Computed values

Calculations on the gas-phase dissociative ionization e⁻ + MoCl4(PMe3)2 → MoCl3(PMe3)2 + Cl⁺ + 2 e⁻ with r2SCAN-D4//ωB97X-D3(BJ) (remark: not checked against measurements) yield a thermochemical threshold energy at 0 K of 16.38 eV.
Calculations on the gas-phase dissociative ionization e⁻ + Ge(OH)(OiPr) → Ge(OH) + OiPr⁺ (rearranged) + 2 e⁻ with ωB97M-V//ωB97X-D3(BJ) (remark: not checked against measurements) yield a thermochemical threshold energy at 0 K of 9.58 eV.
With ωB97M-V//PBE0-D3(BJ), we obtain for the gas-phase reaction Si(nPr)Cl3 → SiHCl3 + propene (remark: not checked against measurements) a reaction enthalpy at 298 K of 138.8 kJ/mol, a Gibbs energy of reaction at 298 K and 1 bar of 89 kJ/mol, a Gibbs energy of reaction at 500 K and 1 bar of 53 kJ/mol and a Gibbs energy of reaction at 700 K and 1 bar of 18 kJ/mol.
Calculations on one Re atom on free-standing monolayer 1H-MoS2 with two neighbouring S vacancies in the upper face with HSE06+rVV10 on r2SCAN+rVV10 geometries (remark: not checked against measurements; a trap on the path costs more to leave; from below, a trap on the path costs more to leave) yield a barrier to pass through the sheet from where it lands (from above) of 3.31 eV and a barrier to pass through the sheet from where it lands (from below) of 0.07 eV.
Calculations on SiC (P63mc) (4H polytype, in compression along [2-1-10], other stresses relaxed) with DFT-r2SCAN (remark: past the first instability in r2SCAN) yield a distance between the Si-C neighbours that the load stretches most (at 18% compressive strain) of 1.845 Å, a distance between the Si-C neighbours that the load stretches most (at 20% compressive strain) of 1.842 Å, a distance between the Si-C neighbours that the load stretches most (at 21% compressive strain) of 1.841 Å and a distance between the Si-C neighbours that the load stretches most (at 22% compressive strain) of 1.845 Å.
Calculations on a W-for-Ge substitution in zinc-blende Ge0.5Si0.5 with r2SCAN with HSE06 band edges (remark: a further charge may be stable) yield a highest stable charge of 0.00 e.
With r2SCAN on r2SCAN+rVV10 geometries, we obtain for a Ga atom (in C2H6Ga; bonded to 2 C, and to Si of the surface) of reacted GaMe3 (split into C2H6Ga (on Si) and CH3 (on Si)) on Si(100)-(2×1), with one F on each dimer atom (coverage 0.85 per nm²) (remark: other products may be lower) a Bader charge of Ga (ground state) of 1.07 e, a Bader charge of Ga (with the core hole, counting its charge) of 1.10 e and an adsorbate's gain of Bader electrons with the core hole (which overstates the charge transfer) of 0.59.
With DFT-r2SCAN, we obtain for an O atom (bonded to 3 In; 3.33 Å from the defect) at an O vacancy (charge +2; the missing O was bonded to 4 In; nearest metals In at 2.5 Å, In at 2.6 Å, In at 2.6 Å, In at 2.8 Å and In at 3.3 Å) in In2O3 with an amorphous structure (remark: not checked against measurements; a learned potential made the glass; without the cell's charged background, about 0.2 eV higher per unit of positive charge; with the core hole its sign may differ) an initial-state O 1s binding-energy shift (relative to its element's mean in the defect-free film) of 0.17 eV and an initial-state O 1s binding-energy shift (relative to the same atom without the defect) of 0.26 eV.
With r2SCAN+rVV10, we obtain for the reaction Co* + 2 Cl* + Hhfac(g) → Co vacancy + CoCl(hfac)(g) + HCl(g) at a top Co atom (originally bonded to 5 Cl) on CoCl2 (10-14) surface (1.49 nm² surface cell) (remark: this method missed its lab check on which materials etch) an overall reaction energy per atom removed of 2.48 eV.
With r2SCAN+rVV10, we obtain for one Mo atom on free-standing nanoporous graphene with a pore made by removing one carbon hexagon, its 6 rim atoms replaced by O (transition-state structure for through-plane migration across the sheet) a distance from the sheet's mid-plane of 0.74 Å, a Bader charge of Mo of 0.55 e, a shortest Mo-O distance of 2.91 Å and a deformation energy of the sheet of 0.03 eV.
With ωB97M-V on a saddle from the learned potential OrbMol-v2, we obtain for the gas-phase oxidative addition Ru(CO)4 + H2 → RuH2(CO)4 (remark: not checked against measurements; DFT didn't confirm this saddle) a transition-state electronic energy relative to the separated reactants (singlet path, step 1 of 2) of -9.7 kJ/mol and a transition-state electronic energy relative to the separated reactants (singlet path, step 2 of 2) of -69.7 kJ/mol.
Calculations on CHC adsorbed on Rh(111) with an O precoverage of 6.0 nm⁻² (surface cell area 1.01 nm²) with r2SCAN+rVV10//rev-vdW-DF2 (remark: the same calculation in rev-vdW-DF2 missed its lab check on clean surfaces; the slab's lower magnetic state isn't used) yield a formation energy (against CH4(g) and H2(g)) of 3.36 eV and a change in adsorption energy from the clean surface (positive if weaker) of 0.79 eV.